{"compound": "KF(100) (Fm-3m) on CaTiO3(010) (Pnma)", "method": "r²SCAN+rVV10 with HSE06 band edges", "band offset VBM(KF) − VBM(CaTiO3) [eV]": -2.81, "band offset CBM(KF) − CBM(CaTiO3) [eV]": 1.66}
{"compound": "HfGeTe4(010) (Cmc2_1) on Si(110) (Fd-3m)", "method": "r²SCAN+rVV10 with HSE06 band edges", "band offset VBM(HfGeTe4) − VBM(Si) [eV]": 0.168, "band offset CBM(HfGeTe4) − CBM(Si) [eV]": -0.296}
{"compound": "Ca4As2O(101) (I4/mmm) on Al2O3(0001) (R-3c)", "method": "r²SCAN+rVV10 with HSE06 band edges", "band offset VBM(Ca4As2O) − VBM(Al2O3) [eV]": 3.33, "band offset CBM(Ca4As2O) − CBM(Al2O3) [eV]": -3.01}
{"compound": "BaZnO2(10-10) (P3_121) on PbTi3O7(001) (P2_1/m)", "method": "r²SCAN+rVV10 with HSE06 band edges", "band offset VBM(BaZnO2) − VBM(PbTi3O7) [eV]": -0.294, "band offset CBM(BaZnO2) − CBM(PbTi3O7) [eV]": 0.399}
{"compound": "P42/nmc HfO2(001) on P63mc CdSe(10-10)", "method": "r²SCAN+rVV10 with HSE06 band edges", "band offset VBM(HfO2) − VBM(CdSe) [eV]": -2.51, "band offset CBM(HfO2) − CBM(CdSe) [eV]": 2.34}
{"compound": "ScPdSb(110) (F-43m) on HfSiO4(101) (I4_1/amd)", "method": "r²SCAN+rVV10 with HSE06 band edges", "band offset VBM(ScPdSb) − VBM(HfSiO4) [eV]": 5.13, "band offset CBM(ScPdSb) − CBM(HfSiO4) [eV]": -1.76}
{"compound": "RuSe2(100) (Pa-3) on CsBr(100) (Pm-3m)", "method": "r²SCAN+rVV10 with HSE06 band edges", "band offset VBM(RuSe2) − VBM(CsBr) [eV]": 2.28, "band offset CBM(RuSe2) − CBM(CsBr) [eV]": -2.06}
{"compound": "CaS(100) (Fm-3m) on BaTiO3(100) (P4mm)", "method": "r²SCAN+rVV10 with HSE06 band edges", "band offset VBM(CaS) − VBM(BaTiO3) [eV]": 1.74, "band offset CBM(CaS) − CBM(BaTiO3) [eV]": 1.85}
{"compound": "Fm-3m HfO2(111) on I41/amd YVO4(100)", "method": "r²SCAN+rVV10 with HSE06 band edges", "band offset VBM(HfO2) − VBM(YVO4) [eV]": 0.447, "band offset CBM(HfO2) − CBM(YVO4) [eV]": 1.43}
{"compound": "MgO(100) (Fm-3m) on Cs2HgO2(001) (I4/mmm)", "method": "r²SCAN+rVV10 with HSE06 band edges", "band offset VBM(MgO) − VBM(Cs2HgO2) [eV]": -0.424, "band offset CBM(MgO) − CBM(Cs2HgO2) [eV]": 2.86}
{"compound": "BaZrO3(100) (Pm-3m) on WSe2(0001) (P6_3/mmc)", "method": "r²SCAN+rVV10 with HSE06 band edges", "band offset VBM(BaZrO3) − VBM(WSe2) [eV]": -1.14, "band offset CBM(BaZrO3) − CBM(WSe2) [eV]": 2.12}
{"compound": "Pnma Bi2S3(100) on F-43m GaAs(110)", "method": "r²SCAN+rVV10 with HSE06 band edges", "band offset VBM(Bi2S3) − VBM(GaAs) [eV]": -1.57, "band offset CBM(Bi2S3) − CBM(GaAs) [eV]": -1.25}
{"compound": "KNiF3(110) (Pm-3m) on YFeO3(001) (Pnma)", "method": "r²SCAN+rVV10 with HSE06 band edges", "band offset VBM(KNiF3) − VBM(YFeO3) [eV]": -2.07, "band offset CBM(KNiF3) − CBM(YFeO3) [eV]": 0.539}
{"compound": "F-43m BN(110) on Pnma YAlO3(100)", "method": "r²SCAN+rVV10 with HSE06 band edges", "band offset VBM(BN) − VBM(YAlO3) [eV]": 2.14, "band offset CBM(BN) − CBM(YAlO3) [eV]": 0.578}
{"compound": "BaO(100) (Fm-3m) on ZnS(110) (F-43m), fit 2", "method": "r²SCAN+rVV10 with HSE06 band edges", "band offset VBM(BaO) − VBM(ZnS) [eV]": 0.752, "band offset CBM(BaO) − CBM(ZnS) [eV]": 0.575}
{"compound": "LuN(100) (Fm-3m) on ZrO2(001) (P4_2/nmc)", "method": "r²SCAN+rVV10 with HSE06 band edges", "band offset VBM(LuN) − VBM(ZrO2) [eV]": 3.66, "band offset CBM(LuN) − CBM(ZrO2) [eV]": -0.968}
{"compound": "NaCl(100) (Fm-3m) on Ag2ZnSnS4(110) (I-42m), fit 2", "method": "r²SCAN+rVV10 with HSE06 band edges", "band offset VBM(NaCl) − VBM(Ag2ZnSnS4) [eV]": -2.03, "band offset CBM(NaCl) − CBM(Ag2ZnSnS4) [eV]": 3.33}
{"compound": "Pmn21 Cu2ZnSiS4(010) on P42/nmc ZrO2(101), fit 2", "method": "r²SCAN+rVV10 with HSE06 band edges", "band offset VBM(Cu2ZnSiS4) − VBM(ZrO2) [eV]": 2.75, "band offset CBM(Cu2ZnSiS4) − CBM(ZrO2) [eV]": -0.246}
{"compound": "Ba4Sb2O(001) (I4/mmm) on Si(100) (Fd-3m)", "method": "r²SCAN+rVV10 with HSE06 band edges", "band offset VBM(Ba4Sb2O) − VBM(Si) [eV]": -0.351, "band offset CBM(Ba4Sb2O) − CBM(Si) [eV]": -0.511}
{"compound": "TiNiSn(100) (F-43m) on NaBr(100) (Fm-3m)", "method": "r²SCAN+rVV10 with HSE06 band edges", "band offset VBM(TiNiSn) − VBM(NaBr) [eV]": 4.19, "band offset CBM(TiNiSn) − CBM(NaBr) [eV]": -0.557}
{"compound": "Sb2Se3(100) (Pnma) on Ba3Nb2O8(01-12) (R-3m)", "method": "r²SCAN+rVV10 with HSE06 band edges", "band offset VBM(Sb2Se3) − VBM(Ba3Nb2O8) [eV]": 2.36, "band offset CBM(Sb2Se3) − CBM(Ba3Nb2O8) [eV]": -2.49}
{"compound": "I41/a ZrGeO4(001) on Pnma ScAlO3(100)", "method": "r²SCAN+rVV10 with HSE06 band edges", "band offset VBM(ZrGeO4) − VBM(ScAlO3) [eV]": -0.742, "band offset CBM(ZrGeO4) − CBM(ScAlO3) [eV]": -1.46}
{"compound": "R-3c Ba3W2O9(01-12) on Pm-3m BaSnO3(110)", "method": "r²SCAN+rVV10 with HSE06 band edges", "band offset VBM(Ba3W2O9) − VBM(BaSnO3) [eV]": -0.124, "band offset CBM(Ba3W2O9) − CBM(BaSnO3) [eV]": 2.21}
{"compound": "ZnS(100) (F-43m) on SrZnF4(001) (I4_1/a)", "method": "r²SCAN+rVV10 with HSE06 band edges", "band offset VBM(ZnS) − VBM(SrZnF4) [eV]": 4.67, "band offset CBM(ZnS) − CBM(SrZnF4) [eV]": 0.421}